formula, symmetry, system, functional, remark, result
NaCuSe, Cmcm, at 6 gigapascals, r2SCAN+D3(BJ)-ATM, without LO-TO splitting, highest zone-center phonon 329 cm⁻¹
InGa3BBi5, R3m, -, HSE03, -, density of states within about 0.2 eV of the Fermi level 0.101 states/eV per atom